Crystal; Symmetry; Case; Functional; Remark; Result; experimental value
ZrFeNiSi2 (zirconium iron nickel silicide); I-4m2, No. 119; neutral Fe vacancy (V(Fe)), 25 atoms per supercell; PBEsol+SOC; -; density of states within about 0.4 eV of the Fermi level 0.595 states/eV per atom; -
intermetallic Pt2Sn5; -; (10-11) surface slab, ≈8 Å thick, Sn → Pb substitution at the outermost Sn sites; HSE06; -; calculated band gap 0.0 eV; -
antiperovskite Ca3SnO; -; -; PBEsol; -; "reflectance at 589 nm 41.22 %; refractive index at 589 nm 3.698; extinction coefficient at 589 nm 1.758; refractive index at 193 nm 1.348; extinction coefficient at 193 nm 1.676"; -
FePS; P2_1/c, No. 14; Mn at the Fe position (Mn(Fe)), substituted fraction x = 1/12; r2SCAN+rVV10; -; "calculated widest gap near the Fermi level 0.436 eV; calculated gap between filled and empty levels 0.436 eV"; undoped FePS (arsenopyrite type, P21/c): band gap 0.25 eV (ceramic, thermal gap, from resistivity above 500 K, resistivity vs temperature)
Ba3Au3In6Si2Ge; Fmm2, No. 42; -; PET-OMat-S (machine-learned potential); -; "transverse speed of sound in a polycrystal 1.795 km/s; elastic Debye temperature 200.5 K"; -
Cr2ZrS4 (chromium zirconium sulfide); C2/m, No. 12; (001) face, thickness t = 16.2 Å; LDA; -; net moment 0.8 μB per atom; -
YNiGe2; Cmcm; -; HSE03; -; density of states within about 0.2 eV of the Fermi level 0.333 states/eV per atom; -
AuAgF6 (gold silver fluoride); R-3, No. 148; Hg at the Au position (Hg(Au)), substituted fraction x = 1/4; LDA; doubtful; "net spin moment of the cell 0.255 μB; largest spin moment on one atom 0.032 μB"; -